At the rev-vdW-DF2 level, Y2ScZrP4 (P2/m, #10) shows a density of states within about 0.2 eV of the Fermi energy of 0.230 states/eV per atom.

According to WC, OsGa (Pm-3m, #221) has a density of states within about 0.2 eV of the Fermi energy of 0.722 states/eV per atom and an avg. Fermi velocity vF of 6.362 10⁵ m/s.

At the WC level, Nb3Ru2Mo2 (R-3m) shows a density of states within about 0.2 eV of the Fermi energy of 0.980 states/eV per atom.

According to r2SCAN-L, BaPd2P2 (P4/mmm, #123) (lattice fixed to that of CaPd2P2) has a density of states within about 0.2 eV of the Fermi energy of 0.319 states/eV per atom.

At the mTASK level, LuCuSi (P63mc) (+3% biaxial strain in the (0001) plane) shows a density of states within about 0.2 eV of the Fermi energy of 0.109 states/eV per atom.

According to hybrid DFT (HSE06), Zr2ReRh (P4/mmm, #123) has a density of states within about 0.2 eV of the Fermi energy of 0.254 states/eV per atom, a modulus of rigidity (Hill average) of 82.23 GPa, a Hill Young's modulus EH of 216.0 GPa, an elastic modulus C11 of 339.1 GPa, an elastic modulus C12 of 139.5 GPa and an elastic modulus C13 of 110.1 GPa.

At the hybrid DFT (HSE06) level, Mo3Cr5 (P4/mmm) (remark: doubtful) shows a density of states within about 0.2 eV of the Fermi energy of 0.421 states/eV per atom.

According to vdW-DF2, niobium gallium carbide MAX phase (P63/mmc, #194) has a density of states within about 0.2 eV of the Fermi energy of 0.505 states/eV per atom.

At the DFT-LDA level, RuCu3 (Pmmm, #47) shows a density of states within about 0.2 eV of the Fermi energy of 0.736 states/eV per atom and an avg. Fermi velocity vF of 3.981 10⁵ m/s.

According to optB88-vdW+U, CrSnO2 (P63/mmc, #194) (+0.75% (11-20) biaxial strain) has a density of states within about 0.2 eV of the Fermi energy of 0.103 states/eV per atom, a spin polarization near EF of 1.28 % and a maximum atom-resolved spin moment of 3.029 μ_B.

According to vdW-DF3-opt1, Cr4In (I4/m) has a density of states within about 0.2 eV of the Fermi energy of 0.827 states/eV per atom.

At the DFT (PBEsol) level, Zr2CO (P4/mmm, #123) shows a density of states within about 0.2 eV of the Fermi energy of 0.358 states/eV per atom, an avg. Fermi velocity vF of 7.492 10⁵ m/s, a modulus of rigidity (Hill average) of 140.0 GPa, a Hill Young's modulus EH of 350.9 GPa, an elastic modulus C11 of 406.9 GPa and an elastic modulus C12 of 212.2 GPa.

According to OFR2, double perovskite Cs2KAgF6 (remark: doubtful: a missing or small moment may come from starting with too little spin, or none) has a density of states within about 0.2 eV of the Fermi energy of 1.029 states/eV per atom.

At the DFT (r2SCAN) level, ZnSnSe (P3m1) (on the lattice of HgSnSe) shows a density of states within about 0.2 eV of the Fermi energy of 0.203 states/eV per atom.

At the DFT (PBEsol) level, Ag2Au2SnSb (P4mm, #99) shows a density of states within about 0.2 eV of the Fermi energy of 0.317 states/eV per atom, a modulus of rigidity (Hill average) of 22.83 GPa, a Hill Young's modulus EH of 63.74 GPa, an elastic modulus C11 of 123.1 GPa, an elastic modulus C12 of 89.87 GPa and an elastic modulus C13 of 89.66 GPa.

According to HSE06+D3(BJ), NbSnS2Se2 (P-3m1, #164) (-1.2% (0001) biaxial strain) has a density of states within about 0.2 eV of the Fermi energy of 0.278 states/eV per atom, a ΔE vs. the undeformed cell of 3.581 meV/atom and an average in-plane stress (σxx + σyy)/2 (tensile > 0) of -2.324 GPa.